When an O atom (bonded to 1 In and 4 Zn; 3.89 Å from the defect) at an O vacancy (charge 0; the missing O was bonded to 2 In and 2 Zn; nearest metals Zn at 1.4 Å, In at 1.8 Å, Zn at 1.9 Å, In at 2.5 Å and In at 3.5 Å) in amorphous 2:1:3 indium-gallium-zinc oxide is calculated with r²SCAN (remark: not checked against measurements; a learned potential made the glass; with the core hole its sign may differ), the initial-state O 1s binding-energy shift (relative to its element's mean in the defect-free film) is 0.69 eV and the initial-state O 1s binding-energy shift (relative to the same atom without the defect) is -0.08 eV.
When an O atom (bonded to 2 In, 1 Ga and 1 Zn; 2.73 Å from the defect) at an O vacancy (charge +2; the missing O was bonded to 1 In and 2 Ga; nearest metals Ga at 2.2 Å, In at 2.2 Å, Ga at 2.8 Å, Zn at 3.0 Å and In at 3.1 Å) in amorphous 2:3:1 indium-gallium-zinc oxide is calculated with r²SCAN (remark: not checked against measurements; a learned potential made the glass; without the cell's charged background, about 0.2 eV higher per unit of positive charge; with the core hole its sign may differ), the initial-state O 1s binding-energy shift (relative to its element's mean in the defect-free film) is 0.13 eV and the initial-state O 1s binding-energy shift (relative to the same atom without the defect) is -0.29 eV.
When an O atom (bonded to 1 Ga and 3 Zn; 3.75 Å from the defect) at an O vacancy holding two H (charge +2; as one H on metal and a hydroxyl; the missing O was bonded to 2 Ga and 1 Zn; nearest metals Ga at 1.7 Å, Ga at 1.9 Å, Zn at 2.3 Å, Zn at 2.7 Å and Ga at 3.4 Å) in Ga-Zn-O in the amorphous phase (Ga:Zn at. ratio 1:1) is calculated with r²SCAN (remark: not checked against measurements; a learned potential made the glass; without the cell's charged background, about 0.2 eV higher per unit of positive charge; with the core hole its sign may differ), the initial-state O 1s binding-energy shift (relative to its element's mean in the defect-free film) is 0.29 eV and the initial-state O 1s binding-energy shift (relative to the same atom without the defect) is 0.16 eV.